First-principles data

* amorphous In-Ga-Zn oxide (In:Ga:Zn = 1:1:2), O atom (bonded to 2 Ga and 2 Zn; 3.64 Å from the defect) at an O vacancy holding one H (charge -1; as H on metal; the missing O was bonded to 1 In and 2 Zn; nearest metals Zn at 1.6 Å, Zn at 1.9 Å, In at 2.0 Å, Zn at 3.0 Å and Zn at 3.1 Å): r²SCAN (remark: not checked against measurements; a learned potential made the glass; it may ionize in a larger cell; metals trap two of the electrons, and in HSE06 such forms are almost never as stable as charge +1; without the cell's charged background, about 0.2 eV higher per unit of positive charge; with the core hole its sign may differ) initial-state O 1s binding-energy shift (relative to its element's mean in the defect-free film) 0.21 eV, initial-state O 1s binding-energy shift (relative to the same atom without the defect) -0.12 eV
* amorphous In-Ga-Zn-O (In:Ga:Zn = 10:1:1), O atom (bonded to 4 In; 3.28 Å from the defect) at interstitial H (charge +1; as a hydroxyl; nearest metals In at 2.5 Å, In at 2.7 Å, Ga at 2.7 Å, In at 2.8 Å and In at 2.9 Å): r²SCAN (remark: not checked against measurements; a learned potential made the glass; includes a lasting rearrangement of the glass; without the cell's charged background, about 0.2 eV higher per unit of positive charge; with the core hole its sign may differ) initial-state O 1s binding-energy shift (relative to its element's mean in the defect-free film) 0.16 eV, initial-state O 1s binding-energy shift (relative to the same atom without the defect) 0.10 eV
* a-InGaZnO₄ cooled at a rate of 3 × 10¹² K/s, O atom (bonded to 1 In, 1 Ga and 2 Zn; 3.80 Å from the defect) at an O vacancy (charge 0; the missing O was bonded to 1 In, 1 Ga and 2 Zn; nearest metals Zn at 1.4 Å, Zn at 1.7 Å, In at 2.3 Å, Ga at 2.7 Å and Ga at 3.1 Å): r²SCAN (remark: not checked against measurements; a learned potential made the glass; includes a lasting rearrangement of the glass; with the core hole its sign may differ) initial-state O 1s binding-energy shift (relative to its element's mean in the defect-free film) -0.01 eV, initial-state O 1s binding-energy shift (relative to the same atom without the defect) 0.02 eV
* amorphous In-Ga-Zn-O (In:Ga:Zn = 1:3:2), O atom (bonded to 2 Ga and 1 Zn; 2.69 Å from the defect) at an O vacancy (charge +2; the missing O was bonded to 3 Ga; nearest metals Ga at 1.9 Å, Ga at 1.9 Å, Ga at 2.4 Å, Zn at 2.7 Å and Zn at 3.1 Å): r²SCAN (remark: not checked against measurements; a learned potential made the glass; without the cell's charged background, about 0.2 eV higher per unit of positive charge; with the core hole its sign may differ) initial-state O 1s binding-energy shift (relative to its element's mean in the defect-free film) 0.42 eV, initial-state O 1s binding-energy shift (relative to the same atom without the defect) 0.51 eV
* amorphous indium-zinc oxide (2:1 In:Zn), interstitial H (charge -1): r²SCAN (remark: not checked against measurements; a learned potential made the glass; without the cell's charged background, about 0.2 eV higher per unit of positive charge; with the core hole its sign may differ; some sites aren't minima in HSE06; most sites probably have a lower form) initial-state O 1s binding-energy shift (averaged over the O within 4 Å of the defect, relative to the same atoms without it, mean over 8 sites) -0.05 eV, initial-state O 1s binding-energy shift (averaged over the O within 4 Å of the defect, relative to the same atoms without it, lowest of 8 sites) -0.19 eV, initial-state O 1s binding-energy shift (averaged over the O within 4 Å of the defect, relative to the same atoms without it, highest of 8 sites) 0.02 eV
* amorphous In-Ga-Zn oxide (In:Ga:Zn = 1:4:1), O atom (bonded to 2 In and 1 Ga; 2.77 Å from the defect) at interstitial H (charge -1; as H on metal; nearest metals In at 1.9 Å, In at 2.0 Å, Zn at 2.8 Å, In at 2.9 Å and Ga at 3.2 Å): r²SCAN (remark: not checked against measurements; a learned potential made the glass; usually not the lowest form at this charge; without the cell's charged background, about 0.2 eV higher per unit of positive charge; with the core hole its sign may differ) initial-state O 1s binding-energy shift (relative to its element's mean in the defect-free film) -0.75 eV, initial-state O 1s binding-energy shift (relative to the same atom without the defect) -0.09 eV
* amorphous In-Ga-Zn oxide (In:Ga:Zn = 3:1:2), O atom (neighbours Zn at 1.85 Å (which has 4 O), In at 2.05 Å (4 O), In at 2.14 Å (6 O); 3.28 Å from the defect) at an O vacancy holding one H (charge +1; as H on metal; the missing O was bonded to 2 In and 1 Ga; nearest metals In at 2.0 Å, In at 2.4 Å, Ga at 2.4 Å, Ga at 3.2 Å and Zn at 3.5 Å): r²SCAN (remark: not checked against measurements; a learned potential made the glass; without the cell's charged background, about 0.2 eV higher per unit of positive charge; with the core hole its sign may differ) initial-state O 1s binding-energy shift (relative to its element's mean in the defect-free film) -0.46 eV, initial-state O 1s binding-energy shift (relative to the same atom without the defect) -0.45 eV
* amorphous In-Ga-Zn-O (In:Ga:Zn = 2:1:2), O atom (bonded to 2 In, 1 Ga and 1 Zn; 3.22 Å from the defect) at an O vacancy holding one H (charge -1; as H on metal; the missing O was bonded to 3 In and 1 Ga; nearest metals Ga at 1.6 Å, In at 2.2 Å, In at 2.4 Å, In at 2.5 Å and Ga at 3.4 Å): r²SCAN (remark: not checked against measurements; a learned potential made the glass; the structure isn't a minimum in HSE06; it may ionize in a larger cell; metals trap two of the electrons, and in HSE06 such forms are almost never as stable as charge +1; without the cell's charged background, about 0.2 eV higher per unit of positive charge; with the core hole its sign may differ) initial-state O 1s binding-energy shift (relative to its element's mean in the defect-free film) -0.25 eV, initial-state O 1s binding-energy shift (relative to the same atom without the defect) -0.20 eV
* amorphous In-Ga-Zn oxide (In:Ga:Zn = 4:2:3), O atom (bonded to 1 In, 1 Ga and 2 Zn; 2.70 Å from the defect) at interstitial H (charge -1; as H on metal; nearest metals In at 1.8 Å, In at 2.1 Å, Zn at 2.5 Å, Ga at 2.5 Å and Zn at 3.2 Å): r²SCAN (remark: not checked against measurements; a learned potential made the glass; usually not the lowest form at this charge; without the cell's charged background, about 0.2 eV higher per unit of positive charge; with the core hole its sign may differ) initial-state O 1s binding-energy shift (relative to its element's mean in the defect-free film) 0.18 eV, initial-state O 1s binding-energy shift (relative to the same atom without the defect) -0.06 eV
* amorphous indium-gallium oxide (3:1 In:Ga), O atom (neighbours In at 2.12 Å (which has 5 O), In at 2.15 Å (6 O), In at 2.31 Å (5 O), In at 2.33 Å (5 O); 2.76 Å from the defect) at an O vacancy holding one H (charge +1; as H on metal; the missing O was bonded to 3 In and 1 Ga; nearest metals In at 2.0 Å, In at 2.2 Å, In at 2.3 Å, Ga at 2.9 Å and In at 3.7 Å): r²SCAN (remark: not checked against measurements; a learned potential made the glass; without the cell's charged background, about 0.2 eV higher per unit of positive charge; with the core hole its sign may differ) initial-state O 1s binding-energy shift (relative to its element's mean in the defect-free film) 0.20 eV, initial-state O 1s binding-energy shift (relative to the same atom without the defect) 0.59 eV
* amorphous In-Ga-Zn-O (In:Ga:Zn = 1:1:4), O atom (bonded to 2 In and 1 Zn; to 3 In and 1 Zn without the defect; 3.18 Å from the defect) at an O vacancy holding two H (charge 0; as two H on metals; the missing O was bonded to 4 Zn; nearest metals Zn at 1.9 Å, Zn at 2.0 Å, Zn at 2.1 Å, Zn at 2.1 Å and Zn at 3.7 Å): r²SCAN (remark: not checked against measurements; a learned potential made the glass; includes a lasting rearrangement of the glass; with the core hole its sign may differ) initial-state O 1s binding-energy shift (relative to its element's mean in the defect-free film) -0.67 eV, initial-state O 1s binding-energy shift (relative to the same atom without the defect) -0.36 eV
* amorphous indium-gallium oxide (1:5 In:Ga), O atom (bonded to 3 Ga; 2.74 Å from the defect) at an O vacancy holding one H (charge -1; as H on metal; the missing O was bonded to 1 In and 2 Ga; nearest metals Ga at 1.9 Å, In at 2.0 Å, Ga at 2.4 Å, Ga at 3.4 Å and Ga at 3.6 Å): r²SCAN (remark: not checked against measurements; a learned potential made the glass; metals trap two of the electrons, and in HSE06 such forms are almost never as stable as charge +1; without the cell's charged background, about 0.2 eV higher per unit of positive charge; with the core hole its sign may differ) initial-state O 1s binding-energy shift (relative to its element's mean in the defect-free film) 0.09 eV, initial-state O 1s binding-energy shift (relative to the same atom without the defect) -0.12 eV